Calculated properties

ordered TaNbCTe0.5S0.5 (Pmm2, #25), 3/3 superlattice
functional: PBEsol
remark: doubtful: it includes the strain energy of another functional's geometry
formation energy: -0.3 eV per atom

monoclinic YHO2
functional: PBEsol
formation energy: -2.7 eV per atom

CoNiSi2Ge2 (P4mm, #99), 1/1 superlattice
functional: revPBE
remark: doubtful: it includes the strain energy of another functional's geometry
formation energy: -0.3 eV per atom

Re3Ir (I4/mmm)
functional: PBE
remark: doubtful: it includes the strain energy of another functional's geometry
formation energy: -0.1 eV per atom

Ag2CuAuPd2Sn2 (Pm, #6), 2/2 superlattice
functional: PBEsol
formation energy: -0.2 eV per atom

Mg3As2 (magnesium arsenide) (Pn-3m, #224)
functional: PBE
remark: doubtful: it includes the strain energy of another functional's geometry
formation energy: -0.4 eV per atom
observed: Mg3As2 (phase not stated): formation enthalpy = -371.5 kJ/mol (298 K)

Ni3Sn2BiSb (Pm), 2 + 2 superlattice
functional: PBEsol
formation energy: -0.2 eV per atom

Be2YNbSiGe (P3m1), 1 + 1 superlattice
functional: PET-OMAD-S (machine-learned potential)
formation energy: -0.6 eV per atom

Mo2As2O (R-3m, #166)
functional: LDA
formation energy: -0.2 eV per atom

ordered Sn0.5Ge0.5Se (Cmc2_1, #36)
functional: PBEsol
formation energy: -0.3 eV per atom

ordered Hf0.25Zr0.25Ti0.5Si0.5Ge0.5 (Pm, #6), 1/1 superlattice
functional: PET-OMAD-S (machine-learned potential)
formation energy: -0.8 eV per atom

Nb2TiCN2 (Pm)
functional: PET-OMAD-S (machine-learned potential)
formation energy: -1.0 eV per atom

VSiC2 (P6_3mc, #186)
functional: vdW-DF-cx
remark: doubtful: it includes the strain energy of another functional's geometry
formation energy: 0.1 eV per atom

cubic LAO (Pm-3m, #221)
functional: PBE
remark: doubtful: it includes the strain energy of another functional's geometry
formation energy: -3.3 eV per atom
observed: La2Al2O6 (R-3c): formation enthalpy = -3588 kJ/mol (298 K)

VCrMo2N4 (P-3m1, #164), 2/2 superlattice
functional: PBE
remark: doubtful
formation energy: -0.6 eV per atom

LiTaO3 (lithium tantalate) (R-3c, #167)
functional: SevenNet-0+D3(BJ) (machine-learned potential)
formation energy: -2.8 eV per atom
observed: LiTaO3 (hexagonal, R3c): formation enthalpy = -1419.2 kJ/mol (298 K)

ordered Mg0.5Zn0.5O (P4/mmm, #123)
functional: PW91
formation energy: -2.1 eV per atom

PtPdSi2 (Pmc21)
functional: optB86b-vdW
remark: doubtful: it includes the strain energy of another functional's geometry
formation energy: -0.6 eV per atom

NiRuSi4 (P4/mmm), 1 + 1 superlattice
functional: PBE
remark: doubtful: it includes the strain energy of another functional's geometry
formation energy: -0.3 eV per atom

AgCu3Ni2Sn2 (Pmm2)
functional: r2SCAN+rVV10
remark: doubtful: it includes the strain energy of another functional's geometry
formation energy: 0.0 eV per atom

ZrCrCN (P3m1)
functional: PBE
remark: doubtful: it includes the strain energy of another functional's geometry
formation energy: -0.4 eV per atom

ordered CoNiSi0.5Ge1.5 (Pm, #6), 1/1 superlattice
functional: MACE-MPA-0 (machine-learned potential)
formation energy: -0.3 eV per atom

ordered GaAs0.25P0.25Sb0.5 (P-4m2, #115), 2/2 superlattice
functional: PBE+D3(BJ)
formation energy: -0.2 eV per atom

K2La2BiSb (Imm2, #44), 1/1 superlattice
functional: MACE-MPA-0 (machine-learned potential)
formation energy: -0.5 eV per atom

La3Sc (Imm2, #44)
functional: r2SCAN
formation energy: 0.1 eV per atom

Y2CF (R-3m, #166)
functional: LDA
formation energy: -1.7 eV per atom

ordered Cd0.25Hg0.25Zn0.5Se0.5Te0.5 (Pmm2, #25), 1/1 superlattice
functional: PET-OMat-S+D3(BJ) (machine-learned potential)
formation energy: -0.4 eV per atom

TiMoSeS (P3m1, #156)
functional: r2SCAN
formation energy: -0.8 eV per atom

IrPd (P4/mmm), 1 + 1 superlattice
functional: PET-OMAD-S (machine-learned potential)
formation energy: 0.2 eV per atom

Li2Cu2TiS4 (I-42m, #121), 1/1 superlattice
functional: r2SCAN
remark: doubtful: it includes the strain energy of another functional's geometry
formation energy: -1.1 eV per atom

ordered In0.5Ga0.5Se0.5S0.5 (P2_1, #4), 2/2 superlattice
functional: r2SCAN
remark: doubtful: it includes the strain energy of another functional's geometry
formation energy: -0.6 eV per atom

LaNi2Ge2 (I4/mmm, #139)
functional: PET-OMat-S (machine-learned potential)
formation energy: -0.7 eV per atom